At the PET-MAD-S 1.6 (machine-learned potential) level, monoclinic Mo2NbHfN4 [#10] shows a volume of 10.7 Å³ per atom. At the r2SCAN level, KSrRhH6 [F-43m] (+1% biaxial strain in the (110) plane) (remark: without LO-TO splitting) shows a highest zone-center phonon of 1897 cm⁻¹. At the PBEsol level, cubic perovskite MoBaO3 [#221] (-1% uniaxial strain along [001]) shows a lowest optical phonon at the zone centre (negative if imaginary) of 139.4 cm⁻¹. At the r2SCAN+D4 level, triclinic Cu2C4N2H4IBr [#1] (remark: doubtful: it includes the strain energy of another functional's geometry) shows an energy of mixing from CuC2NH2Br and CuC2NH2I in the P-1 structure of 3.245 meV/atom. At the r2SCAN level, HfTi5Mo2Ga4 [C2/m] (+2.4% biaxial strain in the (001) plane, other dimensions held) shows a mean distance to the nearest neighbour of 2.745 Å, a shortest distance from Hf to its first shell of neighbours of 2.755 Å and a longest distance from Hf to its first shell of neighbours of 3.495 Å. According to MACE-MPA-0 (machine-learned potential), orthorhombic Ta4Ti4SiGe3 [#38] (on the lattice of Zr4Ta4SiGe3) has a lowest optical phonon at the zone centre (negative if imaginary) of -50.26 cm⁻¹. According to PBEsol, tetragonal Al4NiAg3 [#123] has a volume of 14.9 Å³ per atom. According to r2SCAN, hexagonal GaTi4SiC2 [#187] has a formation energy of -0.89 eV per atom. At the PET-MAD-S 1.6 (machine-learned potential) level, orthorhombic SnIn3AgAu [#25] (at 3 GPa) shows a volume of 23.1 Å³ per atom. At the MS-PBEl level, MoAlB4 [P6/mmm] shows a volume of 8.7 Å³ per atom. According to HSE06, CdHgZn2TeSe3 [Cm] has a mean distance from Te to its 4 nearest neighbours of 2.684 Å and a mean distance from Se to its 4 nearest neighbours of 2.595 Å. According to PBEsol, In3Ga4P6As [R3m] (-1.5% biaxial strain in the (0001) plane) has a lowest optical phonon at the zone centre (negative if imaginary) of 33.59 cm⁻¹.